DFT results

At the HSE06 level, Rb$_3$NbSe$_2$Te$_2$ (Fmm2) shows a density of 3.844 g/cm^3, a nearest-neighbor distance averaged over all atoms of 2.859 Å, a lattice parameter along the a axis of 11.12 Å, a lattice parameter b of 13.24 Å, a length of lattice vector c of 8.942 Å and a mean distance between the rubidium site and the 6 closest atoms of 3.688 Å. At the PBEsol level, PaRu2In (Fm-3m) (-0.8% biaxial strain in the (001) plane) shows a density of 12.66 g/cm^3, a nearest-neighbor distance averaged over all atoms of 2.858 Å, a smallest first-neighbour distance of protactinium of 2.858 Å, a first-shell Pa bond distance (max.) of 2.858 Å and an out-of-plane strain ε$_⊥$ for the (001) orientation of 1.532 %.